| Compound | Space group | System | Theory | Spread of the onset of absorption between polarisations [eV] | Absorption coefficient at 589 nm [per μm] | Limiting solar efficiency of a film 500 nm thick [%] | Electronic permittivity by independent particles |
|---|---|---|---|---|---|---|---|
| Cu4Ca3SrN4 | P-4m2, No. 115 | gap: HSE06, wavelength: 589, thickness: 500 | r2SCAN with independent particles and HSE06's gap | 0.41 | 18.20 | 29.7 | 8.06 |